Simulation summary

| Formula | Space group | System | Functional | Remark | Result |
|---|---|---|---|---|---|
| Zn4SSeTe2 | I-42m, tetragonal | - | PBEsol | - | hole effective mass (harmonic mean over directions) 0.211 m_e; G_VRH 26.98 GPa; aggregate Young's modulus Y (VRH) 70.24 GPa; elastic stiffness constant C11 82.74 GPa; elastic stiffness constant C12 47.89 GPa |
| AgCuIn | I4mm, tetragonal | - | optB86b-vdW | - | computed bandgap 0.00 eV |
| L12 NbRh3 | - | biaxial ε∥ = -3%, (111) plane | r2SCAN | without LO-TO splitting | highest phonon wavenumber at q = 0 (without LO–TO splitting) 272 cm-1 |
| ScRhZn4 | F-43m, cubic | - | LDA | - | double refraction (ne − no) 0.000 |